{"compound": "AuRb₂Cl", "space_group": "Cmcm, No. 63", "method": "PET-MAD-S 1.6 (machine-learned potential)", "min. optical phonon freq. at Γ (imag. as negative) [1/cm]": 24.69}
{"compound": "GeRu₂O₆", "space_group": "P3̄1m, No. 162", "method": "GAM", "min. optical phonon freq. at Γ (imag. as negative) [1/cm]": 153.9}
{"compound": "BiSnCu", "space_group": "F4̄3m, No. 216", "method": "PET-OMat-S (machine-learned potential)", "min. optical phonon freq. at Γ (imag. as negative) [1/cm]": 68.72}
{"compound": "ScYGe₂O₇", "space_group": "C2, No. 5", "system": "under biaxial strain of -2.4% in the (001) plane", "method": "HSE06", "min. optical phonon freq. at Γ (imag. as negative) [1/cm]": 74.76}